Calculated properties

Sr5BiAs2 [#140], neutral arsenic vacancy defect, periodic cell with 32 atoms by HISS -> density of states within about 0.4 eV of the Fermi level 0.287 states/eV per atom
Sr2Fe3O3Se2 [#55], antimony on the selenium site, 1/8 substitution by WC -> density of states within about 0.4 eV of the Fermi level 0.544 states/eV per atom, spin polarisation near the Fermi level -56.66 %, net spin moment of the cell 45.84 μB, largest spin moment on one atom 3.466 μB
beta-molybdenum digermanide, aluminum on the germanium site, 1/18 substitution by HSE12 -> density of states within about 0.4 eV of the Fermi level 0.186 states/eV per atom
Mg6ZnGa [#12], neutral magnesium vacancy defect (next to 1 Ga, 10 Mg and 1 Zn), periodic cell with 32 atoms by HISS -> density of states within about 0.4 eV of the Fermi level 0.338 states/eV per atom
Ag5Se [P-62m], neutral Ag vacancy (next to 10 Ag and 2 Se), 36-atom cell by DFT-PBEsol -> density of states within about 0.4 eV of the Fermi level 0.196 states/eV per atom
Pt2Ni3Cu5 [P-6m2] by HISS -> density of states within about 0.4 eV of the Fermi level 0.388 states/eV per atom
Ta2Ru [#63], neutral ruthenium-on-tantalum antisite defect (next to 6 Ru and 8 Ta), periodic cell with 36 atoms by DFT-r2SCAN -> density of states within about 0.4 eV of the Fermi level 0.677 states/eV per atom
Zr5Ga3 [P63/mcm], V substituting for Zr (8-fold site), 1 in 20 by r²SCAN+SOC -> density of states within about 0.4 eV of the Fermi level 0.899 states/eV per atom
FeRh2S4 [#141], neutral rhodium vacancy defect, periodic cell with 28 atoms by DFT-r2SCAN -> density of states within about 0.4 eV of the Fermi level 0.604 states/eV per atom
SrAu10Zn2 [#2] by HSE12s -> density of states within about 0.4 eV of the Fermi level 0.247 states/eV per atom
ZrS (zirconium monosulfide) [#129], bromine on the sulfur site, 1/16 substitution by DFT-PBEsol -> density of states within about 0.4 eV of the Fermi level 0.578 states/eV per atom
Rh2Pd7 [P-31m], neutral Pd-on-Rh antisite, 27-atom cell by DFT-r2SCAN -> density of states within about 0.4 eV of the Fermi level 1.697 states/eV per atom
La8As4PSe3 [#166], neutral arsenic vacancy defect (site 2 of 2), periodic cell with 32 atoms by r²SCAN+SOC -> density of states within about 0.4 eV of the Fermi level 0.427 states/eV per atom
Co2Pt [#62], neutral cobalt-on-platinum antisite defect, periodic cell with 24 atoms by DFT-r2SCAN -> density of states within about 0.4 eV of the Fermi level 0.838 states/eV per atom, spin polarisation near the Fermi level -70.46 %, net spin moment of the cell 35.6 μB, largest spin moment on one atom 2.119 μB
In6GaBi [P4/mmm], neutral Ga interstitial, 32-atom cell by DFT-HSE06 -> density of states within about 0.4 eV of the Fermi level 0.396 states/eV per atom
Mg3Cu8In [#156], calcium on the magnesium site (next to 12 Cu, 1 In and 3 Mg), 1/9 substitution by BEEF-vdW -> density of states within about 0.4 eV of the Fermi level 0.368 states/eV per atom
PtCoO2 [R-3m], Lu substituting for Pt, 1 in 7 by r²SCAN+rVV10 -> density of states within about 0.4 eV of the Fermi level 0.229 states/eV per atom
Ta5Mo [P4/mmm], neutral C interstitial, 24-atom cell by DFT-HSE06 -> density of states within about 0.4 eV of the Fermi level 0.773 states/eV per atom
SnGe11 [#146], antimony on the tin site, 1/4 substitution by DFT-r2SCAN -> density of states within about 0.4 eV of the Fermi level 0.159 states/eV per atom
Zr12V11BiC4 [#160] by optB88-vdW -> density of states within about 0.4 eV of the Fermi level 1.206 states/eV per atom
Ti3Sn [#221], bismuth on the tin site, 1/8 substitution by DFT-HSE06 -> density of states within about 0.4 eV of the Fermi level 0.911 states/eV per atom
Pt2S2SeTe [P2/m], neutral Se vacancy, 24-atom cell by r²SCAN-L -> density of states within about 0.4 eV of the Fermi level 0.343 states/eV per atom
Hf4ZnInC2 [#187], germanium on the indium site, 1/4 substitution by rev-vdW-DF2 -> density of states within about 0.4 eV of the Fermi level 0.466 states/eV per atom
Hf2NiSi2 [#127] by SCAN -> density of states within about 0.4 eV of the Fermi level 0.363 states/eV per atom